Computed values

Compound; Symmetry; System; Method; Remark; Result
monoclinic C10H8Cl4O6Pb; #15; H monovacancy, at (0.23, 0.42, 0.75), Wyckoff 8f; HSE06; -; "transition level above valence band (+1/0) 2.78 eV; transition level below conduction band (+1/0) 1.89 eV; transition level above valence band (0/-1) 3.47 eV; transition level below conduction band (0/-1) 1.20 eV"
rhombohedral LaAlO3; #167; Al monovacancy paired with a F atom occupying an O lattice site; r2SCAN; the host may rearrange around F_O–v_Al(+1); binding energy (positive if they attract) (F_O(+1) + v_Al(0) → F_O–v_Al(+1)) 1.00 eV